Computed values

formula  system  method  remark  result
a-InGaO (In:Ga = 1:1)  O atom (bonded to 2 In and 1 Ga; 3.70 Å from the defect) at interstitial H (charge -1; as a hydroxyl; nearest metals Ga at 2.6 Å, In at 2.6 Å, In at 2.6 Å, Ga at 3.1 Å and In at 3.2 Å)  LAK on r2SCAN geometries  such values missed their lab check; a learned potential made the glass; it may ionize in a larger cell; metals trap two of the electrons, and in HSE06 such forms are almost never as stable as charge +1; includes a lasting rearrangement of the glass  electric quadrupole coupling constant C_Q of the O-17 nucleus 4.19 MHz
a-InZnO (In:Zn = 2:1)  O atom (bonded to 2 In and 1 Zn; 2.77 Å from the defect) at two interstitial H from a split H2 (charge 0; as one H on metal and a hydroxyl; the metals nearest to either H are Zn at 1.6 Å, Zn at 1.7 Å, In at 2.6 Å, Zn at 2.6 Å and In at 2.6 Å)  r2SCAN  such values missed their lab check; a learned potential made the glass  electric quadrupole coupling constant C_Q of the O-17 nucleus 4.42 MHz; quadrupolar asymmetry parameter ηQ 0.43
amorphous 1:3:2 indium-gallium-zinc oxide  O atom (of a hydroxyl; neighbours Ga at 1.98 Å (which has 3 O), Ga at 2.14 Å (5 O), In at 2.26 Å (5 O); H at 0.973 Å; 0.97 Å from the defect) at interstitial H (charge -1; as a hydroxyl; nearest metals Ga at 2.4 Å, Ga at 2.7 Å, Ga at 2.7 Å, Zn at 2.7 Å and Zn at 2.7 Å)  LAK on r2SCAN geometries  such values missed their lab check; a learned potential made the glass; metals trap two of the electrons, and in HSE06 such forms are almost never as stable as charge +1; includes a lasting rearrangement of the glass  electric quadrupole coupling constant C_Q of the O-17 nucleus -5.98 MHz; quadrupolar asymmetry parameter ηQ 0.39
amorphous 1:4:1 indium-gallium-zinc oxide  O atom (neighbours Ga at 1.82 Å (which has 4 O), Ga at 1.87 Å (5 O), Ga at 2.03 Å (5 O); 2.81 Å from the defect) at an O vacancy (charge 0; the missing O was bonded to 1 In and 2 Ga; nearest metals Ga at 1.8 Å, In at 1.8 Å, Ga at 2.6 Å, Ga at 3.3 Å and Ga at 3.3 Å)  LAK on r2SCAN geometries  such values missed their lab check; a learned potential made the glass  electric quadrupole coupling constant C_Q of the O-17 nucleus 4.67 MHz; quadrupolar asymmetry parameter ηQ 0.54
amorphous 1:2:1 indium-gallium-zinc oxide  O atom (bonded to 1 In, 1 Ga and 1 Zn at 1.79 to 2.14 Å), defect-free, quenched sample 6  r2SCAN with semicore states  such values missed their lab check; a learned potential made the glass  electric quadrupole coupling constant C_Q of the O-17 nucleus 5.85 MHz
amorphous 2:3:1 indium-gallium-zinc oxide  O atom (bonded to 1 In, 1 Ga and 2 Zn at 1.90 to 2.11 Å), defect-free, quenched sample 4  r2SCAN with semicore states  such values missed their lab check; a learned potential made the glass  electric quadrupole coupling constant C_Q of the O-17 nucleus -1.97 MHz
amorphous 1:3:6 indium-gallium-zinc oxide  O atom (bonded to 1 In, 1 Ga and 2 Zn; 2.67 Å from the defect) at an O vacancy (charge 0; the missing O was bonded to 1 In, 1 Ga and 2 Zn; nearest metals In at 1.6 Å, Ga at 1.9 Å, Zn at 2.1 Å, Zn at 2.1 Å and Zn at 3.5 Å)  LAK on r2SCAN geometries  such values missed their lab check; a learned potential made the glass  electric quadrupole coupling constant C_Q of the O-17 nucleus -1.92 MHz
amorphous In-Ga oxide (In:Ga = 2:1)  O atom (bonded to 3 In and 1 Ga; to 2 In and 2 Ga without the defect; 3.44 Å from the defect) at interstitial H (charge -1; as H on metal; nearest metals In at 1.8 Å, In at 2.0 Å, Ga at 2.7 Å, In at 3.5 Å and In at 3.6 Å)  HSE06 on r2SCAN geometries  such values missed their lab check; a learned potential made the glass; usually not the lowest form at this charge; includes a lasting rearrangement of the glass  electric quadrupole coupling constant C_Q of the O-17 nucleus -2.44 MHz
a-InGaO (In:Ga = 3:1)  O atom (bonded to 4 In; 3.13 Å from the defect) at an O vacancy holding one H (charge +1; as H on metal; the missing O was bonded to 3 In and 1 Ga; nearest metals In at 2.0 Å, In at 2.4 Å, Ga at 2.5 Å, In at 2.6 Å and In at 2.8 Å)  r2SCAN  such values missed their lab check; a learned potential made the glass; includes a lasting rearrangement of the glass; the sign means little, as η is near 1  electric quadrupole coupling constant C_Q of the O-17 nucleus -1.97 MHz; quadrupolar asymmetry parameter ηQ 0.98
amorphous In-Zn oxide (In:Zn = 1:5)  O atom (bonded to 1 In and 3 Zn; 2.85 Å from the defect) at interstitial H (charge -1; as H on metal; nearest metals Zn at 1.7 Å, Zn at 1.7 Å, Zn at 1.7 Å, Zn at 3.3 Å and Zn at 3.4 Å)  LAK on r2SCAN geometries  such values missed their lab check; a learned potential made the glass; usually not the lowest form at this charge  electric quadrupole coupling constant C_Q of the O-17 nucleus -1.07 MHz
a-InZnO (In:Zn = 1:2)  O atom (neighbours Zn at 1.89 Å (which has 4 O), Zn at 1.90 Å (4 O), In at 2.19 Å (5 O); 3.12 Å from the defect) at an O vacancy (charge 0; the missing O was bonded to 2 In and 2 Zn; nearest metals Zn at 1.5 Å, Zn at 1.6 Å, In at 2.3 Å, In at 2.6 Å and Zn at 2.9 Å)  LAK on r2SCAN geometries  such values missed their lab check; a learned potential made the glass  electric quadrupole coupling constant C_Q of the O-17 nucleus 3.61 MHz; quadrupolar asymmetry parameter ηQ 0.08
amorphous 10:1:1 indium-gallium-zinc oxide  O atom (bonded to 4 In at 2.17 to 2.23 Å), defect-free, quenched sample 7  LAK on r2SCAN geometries  such values missed their lab check; a learned potential made the glass  electric quadrupole coupling constant C_Q of the O-17 nucleus 2.33 MHz
non-crystalline Ga2O3  O atom (neighbours Ga at 1.84 Å (which has 4 O), Ga at 1.96 Å (4 O), Ga at 2.08 Å (6 O); 2.44 Å from the defect) at interstitial H (charge -1; as H on metal; nearest metals Ga at 1.6 Å, Ga at 1.9 Å, Ga at 2.9 Å, Ga at 3.0 Å and Ga at 3.4 Å)  LAK on r2SCAN geometries  such values missed their lab check; a learned potential made the glass; usually not the lowest form at this charge; includes a lasting rearrangement of the glass; the sign means little, as η is near 1  electric quadrupole coupling constant C_Q of the O-17 nucleus 3.90 MHz; quadrupolar asymmetry parameter ηQ 0.90
amorphous 5:1:3 indium-gallium-zinc oxide  O atom (bonded to 4 In; 2.88 Å from the defect) at an O vacancy holding one H (charge +1; as H on metal; the missing O was bonded to 4 In; nearest metals In at 2.0 Å, In at 2.0 Å, In at 2.3 Å, In at 3.6 Å and In at 3.6 Å)  HSE06 on r2SCAN geometries  such values missed their lab check; a learned potential made the glass  electric quadrupole coupling constant C_Q of the O-17 nucleus 3.58 MHz
amorphous 3:2:1 indium-gallium-zinc oxide  O atom (bonded to 4 In at 2.09 to 2.33 Å), defect-free, quenched sample 8  LAK on r2SCAN geometries  such values missed their lab check; a learned potential made the glass  electric quadrupole coupling constant C_Q of the O-17 nucleus 3.01 MHz
amorphous In-Ga-Zn oxide (In:Ga:Zn = 2:1:2)  O atom (bonded to 3 In and 1 Ga; 3.70 Å from the defect) at an O vacancy holding one H (charge +1; as H on metal; the missing O was bonded to 2 In and 1 Ga; nearest metals In at 2.0 Å, Ga at 2.0 Å, In at 2.1 Å, Ga at 3.2 Å and Zn at 3.6 Å)  LAK on r2SCAN geometries  such values missed their lab check; a learned potential made the glass; includes a lasting rearrangement of the glass  electric quadrupole coupling constant C_Q of the O-17 nucleus 1.87 MHz
a-InGaO (In:Ga = 1:5)  O atom (bonded to 3 Ga; 3.87 Å from the defect) at an O vacancy with one H 2.2 Å away (charge -1; as H on metal; the missing O was bonded to 3 Ga; the metals nearest to the vacant site are Ga at 1.5 Å, Ga at 1.6 Å, Ga at 2.2 Å, In at 3.2 Å and Ga at 3.4 Å)  HSE06 on r2SCAN geometries  such values missed their lab check; a learned potential made the glass; metals trap two of the electrons, and in HSE06 such forms are almost never as stable as charge +1  electric quadrupole coupling constant C_Q of the O-17 nucleus 5.92 MHz
amorphous In-Ga-Zn oxide (In:Ga:Zn = 2:1:3)  O atom (bonded to 1 In, 1 Ga and 1 Zn; 3.84 Å from the defect) at an O vacancy holding two H (charge +2; as one H on metal and a hydroxyl; the missing O was bonded to 2 In and 2 Zn; nearest metals In at 2.1 Å, In at 2.2 Å, Zn at 2.6 Å, Zn at 3.1 Å and Zn at 3.2 Å)  HSE06 on r2SCAN geometries  such values missed their lab check; a learned potential made the glass  electric quadrupole coupling constant C_Q of the O-17 nucleus 5.24 MHz
a-GaZnO (Ga:Zn = 5:1)  O atom (bonded to 4 Ga; to 3 Ga without the defect; 3.25 Å from the defect) at interstitial H (charge -1; as a hydroxyl; nearest metals Ga at 2.3 Å, Ga at 2.5 Å, Ga at 2.6 Å, Zn at 2.7 Å and Ga at 2.9 Å)  LAK on r2SCAN geometries  such values missed their lab check; a learned potential made the glass; metals trap two of the electrons; the sign means little, as η is near 1  electric quadrupole coupling constant C_Q of the O-17 nucleus -3.39 MHz
non-crystalline In2O3  O atom (bonded to 4 In; 2.74 Å from the defect) at interstitial H (charge -1; as a hydroxyl; nearest metals In at 2.6 Å, In at 2.7 Å, In at 2.7 Å, In at 2.7 Å and In at 2.9 Å)  LAK on r2SCAN geometries  such values missed their lab check; a learned potential made the glass; it may ionize in a larger cell; metals trap two of the electrons, and in HSE06 such forms are almost never as stable as charge +1  electric quadrupole coupling constant C_Q of the O-17 nucleus 2.36 MHz
a-GaZnO (Ga:Zn = 2:1)  O atom (bonded to 2 Ga and 2 Zn at 1.86 to 2.16 Å), defect-free, quenched sample 3  LAK on r2SCAN geometries  such values missed their lab check; a learned potential made the glass  electric quadrupole coupling constant C_Q of the O-17 nucleus 2.83 MHz
amorphous 3:1:1 indium-gallium-zinc oxide  O atom (bonded to 2 In and 1 Ga at 1.83 to 2.35 Å), defect-free, quenched sample 7  r2SCAN with semicore states  such values missed their lab check; a learned potential made the glass  electric quadrupole coupling constant C_Q of the O-17 nucleus 5.72 MHz
a-GaZnO (Ga:Zn = 1:1)  O atom (neighbours Ga at 1.97 Å (which has 4 O), Zn at 1.97 Å (4 O), Ga at 1.98 Å (4 O), Zn at 2.13 Å (4 O); 2.61 Å from the defect) at an O vacancy holding two H (charge 0; as two H on metals; the missing O was bonded to 2 Ga and 1 Zn; nearest metals Ga at 1.8 Å, Zn at 2.0 Å, Zn at 3.0 Å, Zn at 3.1 Å and Ga at 3.2 Å)  LAK on r2SCAN geometries  such values missed their lab check; a learned potential made the glass; includes a lasting rearrangement of the glass  electric quadrupole coupling constant C_Q of the O-17 nucleus 5.21 MHz; quadrupolar asymmetry parameter ηQ 0.87
a-InZnO (In:Zn = 5:1)  O atom (bonded to 4 In; 3.59 Å from the defect) at an O vacancy holding two H (charge +2; as one H on metal and a hydroxyl; the missing O was bonded to 2 In and 1 Zn; nearest metals Zn at 1.9 Å, In at 2.3 Å, In at 2.5 Å, Zn at 2.7 Å and In at 3.4 Å)  r2SCAN  such values missed their lab check; a learned potential made the glass  electric quadrupole coupling constant C_Q of the O-17 nucleus 3.52 MHz; quadrupolar asymmetry parameter ηQ 0.67
a-InGaZnO4 cooled at a rate of 3 × 10¹² K/s  O atom (bonded to 1 In and 2 Ga at 1.87 to 2.21 Å), defect-free, quenched sample 6  LAK on r2SCAN geometries  such values missed their lab check; a learned potential made the glass  electric quadrupole coupling constant C_Q of the O-17 nucleus 2.74 MHz
amorphous 5:1:6 indium-gallium-zinc oxide  O atom (bonded to 2 In, 1 Ga and 1 Zn; 2.64 Å from the defect) at an O vacancy (charge 0; the missing O was bonded to 1 In, 1 Ga and 2 Zn; nearest metals Ga at 1.4 Å, Zn at 1.6 Å, Zn at 1.7 Å, In at 2.7 Å and Zn at 3.3 Å)  r2SCAN  such values missed their lab check; a learned potential made the glass  electric quadrupole coupling constant C_Q of the O-17 nucleus 3.47 MHz; quadrupolar asymmetry parameter ηQ 0.61
amorphous In-Ga oxide (In:Ga = 1:2)  O atom (bonded to 3 In; 3.39 Å from the defect) at interstitial H (charge +1; as a hydroxyl; nearest metals Ga at 2.3 Å, In at 2.7 Å, Ga at 3.1 Å, In at 3.3 Å and Ga at 3.3 Å)  r2SCAN  such values missed their lab check; a learned potential made the glass  electric quadrupole coupling constant C_Q of the O-17 nucleus 4.44 MHz; quadrupolar asymmetry parameter ηQ 0.22
amorphous Ga-Zn oxide (Ga:Zn = 1:2)  O atom (bonded to 1 Ga and 3 Zn; 3.24 Å from the defect) at an O vacancy holding one H (charge +1; as H on metal; the missing O was bonded to 1 Ga and 3 Zn; nearest metals Ga at 1.8 Å, Zn at 2.3 Å, Zn at 2.4 Å, Zn at 2.5 Å and Zn at 3.6 Å)  HSE06 on r2SCAN geometries  such values missed their lab check; a learned potential made the glass  electric quadrupole coupling constant C_Q of the O-17 nucleus 2.77 MHz